Bis(tert-butylimido)bis(dimethylamido)molybdenum adsorbed on a full inhibitor layer of acetic acid (bound by AcOH + OH* → C2H3O2* + H2O; 5.4 per nm²), less one molecule per cell, on amorphous Al2O3 surface with an OH density of 7.2 nm⁻² (1.11 nm² cell) was studied in r²SCAN+rVV10 (remark: crowded by its periodic images; one patch of a glass that a learned potential made; the reference layer relaxed to a lower form; the slab has a lower form), where its closest approach of the molecule's H to any surface Al atom equals 2.94 Å, its precursor Mo height above the top non-hydrogen atom of the undisturbed layer equals 1.0 Å and its adsorbate net charge from Bader analysis equals 0.02 e.